C on a Si site at the Σ5 (310)[001] symmetric tilt grain boundary of CaF2-type CoSi2, most stable site, one solute atom per 0.89 nm² by r²SCAN => shortest C–Co interatomic distance involving the solute 1.89 Å, shortest C–Si interatomic distance involving the solute 2.08 Å, net atomic charge of the C solute (Bader) -1.28 e, V_Vor(C solute) 12.5 Å3